{"formula": "rhombohedral WSSe", "sg": "R3m", "xc": "PBE+D3(BJ)", "V/N [Å3/atom]": 18.6}